methylated amorphous SiO$_{2}$ with 2.8 Si-CH$_{3}$/nm² and 1.4 OH/nm² (model of SiOCH), reaction OH* + CF3COOH → O2CCF3* + H2O, cell footprint 1.45 nm², gas pressure set to 10 Pa
functional: transition-state theory on rev-vdW-DF2//r2SCAN+rVV10
remark: not checked against measurements; one patch of a glass that a learned potential made; the slab may have a lower form
Arrhenius activation energy for desorption of the gaseous product at 250 °C: 0.22 eV
log10 k$_{des}$ (k$_{des}$ in s⁻¹) for the gaseous product at 250 °C: 12.7